Calculated properties

PET-OMat-S (machine-learned potential) gives pyrophanite (MnTiO3) ((0001)-plane biaxial strain: -1.5%) a strain energy per atom of 5.545 meV atom⁻¹ and an average in-plane normal stress (+ tensile, − compressive) of -5.327 GPa.
MACE-MPA-0 (machine-learned potential) predicts that spinel CoRh2O4 ((001) biaxial strain, ε∥ = +2%, ε⊥ = 0) has a strain energy per atom of 10.15 meV atom⁻¹ and an average in-plane normal stress (+ tensile, − compressive) of 6.853 GPa.
PET-MAD-S 1.6 (machine-learned potential) gives ordered Sn1.5Ge0.5C (P3m1) ((0001)-plane biaxial strain: -1.2%) a strain energy per atom of 3.162 meV atom⁻¹ and an average in-plane normal stress (+ tensile, − compressive) of -2.178 GPa.
rigid-ion Morse (force field) predicts that MgZn5O6 (P-3m1) (-3% [11-20] uniaxial strain, lateral dimensions fixed) has a strain energy per atom of 9.438 meV atom⁻¹ and a tension-positive uniaxial stress of -11.47 GPa.